zirconium disilicide (Cmcm), substrate-free layer, 1.73 nm thick, parallel to the (010) plane, 11 atomic layers, both faces Si-terminated and cut 2.14 Å above the next Zr layer
functional: DFT-r2SCAN
relaxed interlayer spacing (layers 1 and 2 from the top): 2.237 Å
relaxed interlayer spacing (layers 2 and 3 from the top): 0.679 Å
relaxed interlayer spacing (layers 3 and 4 from the top): 1.580 Å

WC (P-6m2), free-standing 3.03 nm thick (10-10) film, 24 atomic layers, unlike faces with the top one C-terminated
functional: DFT-r2SCAN
remark: magnetic here, unlike the bulk, perhaps spuriously
relaxed interlayer spacing (layers 1 and 2 from the top): 0.621 Å
relaxed interlayer spacing (layers 2 and 3 from the top): 1.709 Å
relaxed interlayer spacing (layers 3 and 4 from the top): 0.833 Å

OsAl (Pm-3m), free-standing 0.85 nm thick (110) film, 4 atomic layers
functional: DFT-r2SCAN
relaxed interlayer spacing (layers 1 and 2 from the top): 2.121 Å
relaxed interlayer spacing (layers 2 and 3 from the top): 2.092 Å
relaxed interlayer spacing (layers 3 and 4 from the top): 2.121 Å